crystal & symmetry & case & functional & remark & result \\
\hline
AgCuCr$_{2}$O$_{4}$ & P-6m2 & - & r2SCAN+U and HSE06 & - & highest polar LO phonon frequency 758 1/cm \\
weberite-type Y$_{3}$TaO$_{7}$ & C222$_{1}$ & holes & HSE06 + SOC & - & highest power factor normalised by the relaxation time at room temperature 6.3 ×10¹⁰ W/(m K² s); highest power factor normalised by the relaxation time at 600 K 16 ×10¹⁰ W/(m K² s); highest power factor normalised by the relaxation time at 900 K 22 ×10¹⁰ W/(m K² s) \\
Ba$_{2}$GeSe$_{2}$S$_{2}$ & P2$_{1}$/m & CB electrons & HSE06 + SOC & - & S (300 K, doping 1e+18 cm⁻³) -442 uV/K; S (300 K, doping 1e+19 cm⁻³) -252 uV/K; S (300 K, doping 1e+20 cm⁻³) -106 uV/K; S (300 K, doping 1e+21 cm⁻³) -36 uV/K \\
Ba$_{2}$Cu$_{3}$VS$_{6}$ & C2/c & - & r2SCAN meta-GGA & - & percentage lattice strain Δa/a at 1% volume dilatation 0.32; Δb/b (%) per 1% ΔV/V 0.29; axial strain ε$_{c}$ (%) at a volume strain of 1% 0.09 \\
AgGa$_{2}$AsSe$_{2}$ & I-4m2 & - & r2SCAN+rVV10 & - & enthalpy of formation -0.47 eV/atom \\
MgZn$_{2}$SeO$_{6}$ & C2/c & - & r2SCAN meta-GGA & without LO-TO splitting & highest phonon wavenumber at q = 0 (without LO–TO splitting) 734 1/cm \\
TlAgTeO$_{3}$ & Iba2 & - & r2SCAN and r2SCAN+rVV10 & - & refractive index for light polarized along the a axis 2.305; index of refraction for b-polarized light 2.322; refractive index n$_{c}$ (E ∥ c) 2.352 \\
ScPtP & Pnma & holes & HSE06 + SOC & - & S (900 K, doping 1e+18 cm⁻³) -22 uV/K; S (900 K, doping 1e+19 cm⁻³) -21 uV/K; S (900 K, doping 1e+20 cm⁻³) -8 uV/K; S (900 K, doping 1e+21 cm⁻³) 49 uV/K \\